reaction CH3OH* → CH3* + OH* on Ru(0001) precovered with 1.3 hfac per nm², 1.59 nm² cell, hfac: hexafluoroacetylacetonate by rev-vdW-DF2 (remark: the barrier may be too high, as the path starts above the reactants' lowest state) → C-O distance in the transition state (breaking bond) 2.15 Å, magnitude of the transition state's imaginary frequency (rigid slab) 455 cm-1, net Bader charge on the adsorbate in the transition state -0.17 e, zero-point correction to the forward barrier -0.17 eV